Computed values

Crystal & Symmetry & Theory & Cell volume per atom [Å³/atom] \\
\hline
BaYCl5 & C2/c, monoclinic & r2SCAN+rVV10 & 29.7 \\
KLaCdCl6 & P-31c, trigonal & r2SCAN+rVV10 & 31.0 \\
Ca2PbGeCl8 & P2/m, monoclinic & r2SCAN+rVV10 & 27.8 \\
Zr3TaTe8 & R-3m & r2SCAN+rVV10 & 30.7 \\